Computed values

With harmonic transition-state theory on RPBE//rev-vdW-DF2, we obtain for the loss of one O atom from adsorbed CH3CO to the Ru(0001) surface, leaving CH3C* and O* a 200 °C forward rate constant, log10(k/s⁻¹) of 2.3, a 300 °C forward rate constant, log10(k/s⁻¹) of 4.0, a 400 °C forward rate constant, log10(k/s⁻¹) of 5.3 and a log10(k_rev/s⁻¹) at 300 °C, per site at unit coverages of -4.3.
Calculations on Cr substituting for Hf in monoclinic HfO2 in P2_1/c (M_tot = 3 μ_B at q = -1, M_tot = 4 μ_B at q = -2) with r²SCAN (remark: from an extrapolated curve; such values missed their lab check) yield an E_rel (q = -2, from the q = -1 geometry) of 1.12 eV.